At the DFT (PBEsol) level, As substituting for Si at the (111) twin boundary in MnP-type NiSi (one solute atom per 1.14 nm²) (remark: not checked against measurements; the cut leaves faces that lie above the crystal's plain ones) shows a Rice-Wang change in the work of separation per solute atom (negative if embrittling) (solute at its most stable site on either fracture surface) of -1.04 eV.